Relaxed structures from a DFT study of interstitial N at the 1/2⟨110⟩ edge dislocation in Ag (Fm-3m)

They can include metastable forms and reference structures, such as a clean host or a free molecule. Learned potentials proposed many of the starting structures, and made any amorphous part.

The defect in the perfect supercell (Ag288N), relaxed in PBEsol with the first 44 atoms held:
289
Lattice="22.9323 0 0 11.4661 21.0646 0 0 0 9.93" pbc="T T T"
Ag 8.6 0 0
Ag 5.733 7.022 0
Ag 8.6 7.022 0
Ag 11.466 7.022 0
Ag 20.066 14.043 0
Ag 8.6 4.681 1.655
Ag 17.199 11.703 1.655
Ag 20.066 11.703 1.655
Ag 22.932 11.703 1.655
Ag 20.066 18.724 1.655
Ag 7.166 7.022 2.483
Ag 10.033 7.022 2.483
Ag 18.633 14.043 2.483
Ag 21.499 14.043 2.483
Ag 8.6 2.341 3.31
Ag 14.333 9.362 3.31
Ag 25.799 9.362 3.31
Ag 20.066 16.384 3.31
Ag 7.166 4.681 4.138
Ag 10.033 4.681 4.138
Ag 18.633 11.703 4.138
Ag 21.499 11.703 4.138
Ag 8.6 0 4.965
Ag 5.733 7.022 4.965
Ag 8.6 7.022 4.965
Ag 11.466 7.022 4.965
Ag 20.066 14.043 4.965
Ag 8.6 4.681 6.62
Ag 17.199 11.703 6.62
Ag 20.066 11.703 6.62
Ag 22.932 11.703 6.62
Ag 20.066 18.724 6.62
Ag 7.166 7.022 7.448
Ag 10.033 7.022 7.448
Ag 18.633 14.043 7.448
Ag 21.499 14.043 7.448
Ag 8.6 2.341 8.275
Ag 14.333 9.362 8.275
Ag 25.799 9.362 8.275
Ag 20.066 16.384 8.275
Ag 7.166 4.681 9.103
Ag 10.033 4.681 9.103
Ag 18.633 11.703 9.103
Ag 21.499 11.703 9.103
Ag 5.741 0.002 0.001
Ag 11.455 -0.001 0
Ag 14.332 7.022 0.001
Ag 25.799 7.022 0
Ag 8.601 14.025 0.006
Ag 11.476 14.028 0.001
Ag 22.93 14.041 0
Ag 28.66 14.027 0.004
Ag 1.442 2.347 0.826
Ag 4.303 2.342 0.829
Ag 7.167 2.342 0.83
Ag 10.03 2.341 0.829
Ag 12.893 2.34 0.832
Ag 15.757 2.342 0.831
Ag 18.626 2.363 0.804
Ag 21.507 2.369 0.799
Ag 7.166 9.357 0.832
Ag 10.033 9.358 0.831
Ag 12.9 9.361 0.828
Ag 15.769 9.361 0.824
Ag 18.634 9.366 0.824
Ag 21.499 9.367 0.823
Ag 24.364 9.361 0.825
Ag 27.231 9.359 0.828
Ag 10.053 16.352 0.821
Ag 12.914 16.377 0.827
Ag 15.776 16.382 0.821
Ag 18.638 16.383 0.825
Ag 21.499 16.381 0.826
Ag 24.361 16.379 0.824
Ag 27.224 16.376 0.831
Ag 30.087 16.351 0.826
Ag 31.538 18.638 1.544
Ag 17.197 4.693 1.649
Ag 20.065 4.696 1.644
Ag 22.934 4.698 1.646
Ag 11.49 18.721 1.643
Ag 28.647 18.714 1.649
Ag 2.868 4.683 1.656
Ag 5.735 4.683 1.656
Ag 11.465 4.682 1.657
Ag 14.331 4.681 1.658
Ag 8.6 11.693 1.663
Ag 11.468 11.695 1.66
Ag 14.336 11.698 1.653
Ag 25.795 11.698 1.653
Ag 28.665 11.692 1.66
Ag 14.35 18.725 1.652
Ag 17.207 18.723 1.653
Ag 22.927 18.721 1.655
Ag 25.786 18.718 1.654
Ag 18.52 0.076 2.432
Ag 21.601 0.09 2.433
Ag 1.469 0.008 2.481
Ag 4.314 0.003 2.481
Ag 7.169 0.001 2.483
Ag 10.026 -0.001 2.484
Ag 12.881 0 2.483
Ag 15.722 0.003 2.482
Ag 4.299 7.02 2.481
Ag 12.899 7.021 2.482
Ag 15.765 7.026 2.481
Ag 18.632 7.032 2.477
Ag 21.501 7.034 2.475
Ag 24.367 7.027 2.48
Ag 10.037 14.03 2.488
Ag 12.909 14.033 2.481
Ag 15.772 14.041 2.479
Ag 24.36 14.038 2.481
Ag 27.224 14.03 2.485
Ag 30.097 14.028 2.49
Ag 2.881 2.349 3.312
Ag 5.739 2.344 3.312
Ag 11.459 2.342 3.315
Ag 14.314 2.346 3.315
Ag 17.174 2.368 3.312
Ag 20.061 2.365 3.3
Ag 22.954 2.374 3.307
Ag 5.732 9.355 3.313
Ag 8.6 9.357 3.314
Ag 11.468 9.357 3.313
Ag 17.198 9.368 3.307
Ag 20.066 9.368 3.306
Ag 22.934 9.37 3.307
Ag 11.492 16.357 3.307
Ag 14.352 16.378 3.304
Ag 17.207 16.382 3.304
Ag 22.927 16.381 3.308
Ag 25.785 16.376 3.308
Ag 28.645 16.351 3.313
Ag 31.537 16.36 3.319
N 31.532 19.895 3.309
Ag 4.305 4.686 4.139
Ag 12.894 4.685 4.141
Ag 15.757 4.692 4.139
Ag 18.628 4.695 4.132
Ag 21.502 4.697 4.129
Ag 24.374 4.695 4.135
Ag 7.165 11.691 4.144
Ag 10.033 11.694 4.143
Ag 12.901 11.698 4.139
Ag 15.766 11.704 4.138
Ag 24.367 11.704 4.139
Ag 27.231 11.697 4.14
Ag 12.944 18.722 4.137
Ag 15.786 18.724 4.137
Ag 18.641 18.725 4.136
Ag 21.497 18.723 4.137
Ag 24.353 18.721 4.138
Ag 27.197 18.717 4.139
Ag 29.997 18.636 4.187
Ag 33.079 18.649 4.186
Ag 0.02 0.011 4.97
Ag 2.88 0.007 4.965
Ag 5.74 0.003 4.965
Ag 11.459 0.001 4.966
Ag 14.317 0 4.968
Ag 17.178 0.004 4.976
Ag 14.329 7.026 4.967
Ag 17.197 7.03 4.96
Ag 20.066 7.032 4.957
Ag 22.933 7.033 4.96
Ag 25.802 7.027 4.967
Ag 8.6 14.03 4.975
Ag 11.469 14.031 4.971
Ag 14.335 14.044 4.962
Ag 17.201 14.043 4.963
Ag 22.931 14.042 4.965
Ag 25.798 14.042 4.964
Ag 28.664 14.027 4.974
Ag 20.062 0.087 5.074
Ag 1.442 2.348 5.789
Ag 4.305 2.346 5.796
Ag 7.167 2.343 5.794
Ag 10.029 2.341 5.795
Ag 12.891 2.343 5.798
Ag 15.752 2.347 5.792
Ag 18.613 2.373 5.798
Ag 21.511 2.374 5.794
Ag 7.166 9.358 5.798
Ag 10.031 9.359 5.796
Ag 12.897 9.363 5.796
Ag 15.765 9.364 5.792
Ag 18.633 9.367 5.789
Ag 21.5 9.368 5.788
Ag 24.367 9.366 5.792
Ag 27.234 9.364 5.795
Ag 10.04 16.363 5.815
Ag 12.909 16.382 5.788
Ag 15.773 16.385 5.787
Ag 18.636 16.383 5.791
Ag 21.499 16.383 5.79
Ag 24.362 16.382 5.791
Ag 27.224 16.378 5.793
Ag 30.092 16.356 5.82
Ag 2.87 4.684 6.622
Ag 5.736 4.683 6.62
Ag 11.463 4.683 6.623
Ag 14.327 4.683 6.625
Ag 17.19 4.697 6.619
Ag 20.065 4.7 6.614
Ag 22.938 4.697 6.615
Ag 8.6 11.697 6.628
Ag 11.465 11.698 6.626
Ag 14.333 11.703 6.62
Ag 25.799 11.703 6.62
Ag 28.666 11.697 6.626
Ag 11.497 18.721 6.636
Ag 14.355 18.726 6.622
Ag 17.211 18.726 6.62
Ag 22.925 18.723 6.618
Ag 25.783 18.724 6.625
Ag 28.639 18.717 6.636
Ag 31.532 18.721 6.623
Ag 1.45 0.005 7.442
Ag 4.312 0.004 7.447
Ag 7.169 0.001 7.448
Ag 10.027 0.001 7.448
Ag 12.886 0 7.449
Ag 15.748 0.001 7.445
Ag 4.302 7.023 7.448
Ag 12.897 7.022 7.448
Ag 15.763 7.025 7.447
Ag 18.631 7.033 7.441
Ag 21.499 7.035 7.44
Ag 24.367 7.026 7.447
Ag 12.903 14.041 7.445
Ag 15.769 14.042 7.444
Ag 24.363 14.041 7.446
Ag 27.229 14.039 7.447
Ag 18.615 0.009 7.471
Ag 21.515 0.009 7.467
Ag 10.034 14.035 7.462
Ag 30.098 14.032 7.463
Ag 2.872 2.343 8.276
Ag 5.735 2.344 8.278
Ag 11.462 2.341 8.279
Ag 14.325 2.342 8.279
Ag 20.064 2.348 8.263
Ag 17.183 2.352 8.271
Ag 22.944 2.355 8.265
Ag 5.733 9.359 8.278
Ag 8.6 9.357 8.279
Ag 11.467 9.358 8.278
Ag 17.199 9.367 8.272
Ag 20.065 9.368 8.271
Ag 22.932 9.367 8.271
Ag 11.483 16.373 8.279
Ag 14.341 16.383 8.27
Ag 17.204 16.383 8.27
Ag 22.93 16.38 8.272
Ag 25.794 16.381 8.274
Ag 28.654 16.37 8.285
Ag 31.535 16.378 8.286
Ag 4.303 4.684 9.104
Ag 12.896 4.682 9.106
Ag 15.763 4.684 9.105
Ag 18.631 4.69 9.088
Ag 21.501 4.693 9.087
Ag 24.369 4.686 9.103
Ag 7.167 11.69 9.11
Ag 10.035 11.692 9.109
Ag 12.903 11.699 9.102
Ag 15.768 11.703 9.102
Ag 24.364 11.702 9.102
Ag 27.23 11.698 9.104
Ag 12.919 18.724 9.104
Ag 15.78 18.724 9.101
Ag 18.639 18.724 9.102
Ag 21.497 18.723 9.102
Ag 24.355 18.72 9.102
Ag 27.217 18.72 9.107
Ag 30.084 18.716 9.082
Ag 32.984 18.716 9.077
Ag 0.028 0.008 9.913
Ag 2.883 0.001 9.925
Ag 14.311 -0.001 9.927
Ag 17.169 0.004 9.912
Ag 20.066 0.004 9.925
Ag 17.201 7.026 9.924
Ag 20.066 7.028 9.921
Ag 22.932 7.028 9.924
Ag 14.339 14.042 9.925
Ag 17.203 14.042 9.927
Ag 25.795 14.04 9.928
